Compound, System, Method, Remark, Result
aminated monoclinic HfO₂(001) with 3.8 × 10¹⁴ cm⁻² bridging NH₂ and 3.8 × 10¹⁴ cm⁻² bridging OH, "reaction [C6H6N]* + MoO2Cl2 → Cl* + [C6H6N]MoO2Cl at a full inhibitor layer of aniline (bound by aniline + NH2* → C6H6N* + NH3; 3.8 per nm²), 1.06 nm² cell", optB88-vdW//r2SCAN+rVV10, not checked against measurements; the slab has a lower form, reaction energy (from the separated reactants to the adsorbed products) -0.29 eV; reaction energy (from the separated reactants to the separated products) 0.74 eV
(0001)-oriented Ru with a (2×2) superstructure of hcp-bound O (one O per four surface Ru atoms), "reaction HfCl4 → HfCl3* + Cl* at a full inhibitor layer of butanethiol (bound by BuSH → C4H9S* + ½ H2; 5.7 per nm²), 1.76 nm² cell", optB88-vdW//r2SCAN+rVV10, "not checked against measurements; the inhibitors move aside, over an unknown barrier", reaction energy (from the separated reactants to the adsorbed products) 1.65 eV
"TiN (100), bare", "reaction MoO2Cl2 → MoO2Cl2* (between the inhibitors) at a full inhibitor layer of 2,2,6,6-tetramethyl-3,5-heptanedione (enol) (bound by Hthd → C11H19O2* + ½ H2; 1.7 per nm²), 1.78 nm² cell", r2SCAN+rVV10, not checked against measurements; its electronic state is in doubt, reaction energy (from the separated reactants to the adsorbed products) -3.92 eV
amorphous SiO2 with 4.1 OH per nm², "reaction O-H* + Ta(NtBu)(NMe2)3 → O-Ta(NtBu)(NMe2)2* + HNMe2 (Ta(NtBu)(NMe2)3 = (tert-butylimido)tris(dimethylamido)tantalum) at a full inhibitor layer of (dimethylamino)trimethylsilane (bound by SiMe3(NMe2) + H* → SiC3H9* + C2H7N; 2.8 per nm²), less one molecule per cell,, 1.45 nm² cell", ωB97M-V//r2SCAN+rVV10, not checked against measurements; one patch of a glass that a learned potential made; the slab has a lower form, reaction energy (from the separated reactants to the adsorbed products) -1.89 eV; reaction energy (from the separated reactants to the separated products) -1.06 eV
clean (111) surface of copper, "reaction Co(CO)3(NO) → Co(CO)2(NO)* + CO* at a full inhibitor layer of aniline (bound by aniline → C6H6N* + ½ H2; 5.4 per nm²), less one molecule per cell,, 1.48 nm² cell", optB88-vdW//r2SCAN+rVV10, not checked against measurements, reaction energy (from the separated reactants to the adsorbed products) 1.25 eV